Calculated properties

r2SCAN run on Ag solute at the bcc Mo Σ5 (001) twist grain boundary, most stable site, one solute atom per 0.99 nm² finished: shortest Ag-Mo distance from the solute = 2.58 angstrom, Bader charge of the Ag solute = -0.66 e, Voronoi cell volume of the Ag solute = 17.1 Å³